DFT results

| formula | case | theory | remark | result |
|---|---|---|---|---|
| freestanding (011̄2)-oriented α-Al₂O₃ (corundum structure, R3̄c) film 8 cation layers thick | orientation referred to a 4.8 × 4.8 × 13.0 Å cell, 2×2 in-plane repeat, clean slab, 1 La replacing Al per 97 Å² lateral cell, dopants in the central slab layers | r2SCAN on r2SCAN+rVV10 geometries | not checked against measurements | solution energy (taking up hexagonal La2O3 and giving off corundum) 4.353 eV per La; magnitude of the change in the vacuum-level step ΔE_vac due to doping 0.30 eV |
| initially bare tetragonal SrTiO3(001), TiO2-ended, after replacing 2.5 O per nm² by 2 Cl each | removal of one surface atom as TiCl4(g), 1.21 nm² cell | RPBE//r2SCAN+rVV10 | not checked against measurements; an upper bound | minimum removal energy over the sites sampled, any ligands coming from the surface 2.42 eV |